Computed values

Compound & Case & Functional & Remark & Result \\
\hline
α-quartz SiO$_2$(0001) with 9.7 geminal silanols per nm² after 9.7 OH per nm² were exchanged for Cl & one impact of a neutral 50 eV Ar atom, incident at 90° to the surface plane, undeflected path 1.93 Å from Cl and 0.54 Å from O, respectively 0.7 Å above and 1.4 Å below the highest host atom, depth positive below that atom, target temperature 0 K & r²SCAN molecular dynamics & one trajectory, not a mean & ΔE$_{pot}$ at 26.5 fs 13.54 eV; ΔE$_{pot}$ at 30.4 fs 20.19 eV; ΔE$_{pot}$ at 78.4 fs 29.18 eV; ΔE$_{pot}$ at 226.3 fs 21.31 eV; ΔE$_{pot}$ at 423.1 fs 15.51 eV; ΔE$_{pot}$ at 588.7 fs 13.00 eV \\
single Pt adatom at a close-packed step on the Al(100) surface & - & transition-state theory on r²SCAN+rVV10 & this method missed its lab check on barriers & single-path rate of adatom descent at the step via the hopping mechanism at 25 °C 1.8e-21 s⁻¹; single-path rate of adatom descent at the step via the hopping mechanism at 100 °C 8.6e-15 s⁻¹; single-path rate of adatom descent at the step via the hopping mechanism at 250 °C 3.6e-07 s⁻¹; single-path rate of adatom descent at the step via the hopping mechanism at 400 °C 0.0060 s⁻¹ \\
antipolar Pbca ZrO$_2$ (001) slab in vacuum (6 cation layers) & orientation given for a 10.1 × 5.3 × 5.1 Å bulk cell, uncapped, lanthanum doping in the second cation plane, 2 La in place of Zr with 1 oxygen vacancy per 53 Å² cell & LDA on r²SCAN+rVV10 geometries & the same calculation in r2SCAN+rVV10 missed its lab check; the doped film is only metastable with the dopants in the middle & segregation energy relative to the film center (negative if favorable) -0.639 eV per La \\
a-InGaZnO (In:Ga:Zn = 1:4:1) & O atom (bonded to 1 In, 1 Ga and 1 Zn; 3.89 Å from the defect) at interstitial H (charge -1; as a hydroxyl; nearest metals Ga at 2.4 Å, Ga at 2.5 Å, Ga at 2.6 Å, Ga at 3.0 Å and In at 3.1 Å) & LAK on r²SCAN geometries & such values missed their lab check; a learned potential made the glass; metals trap two of the electrons, and in HSE06 such forms are almost never as stable as charge +1 & ¹⁷O QCC (C_Q) 4.53 MHz \\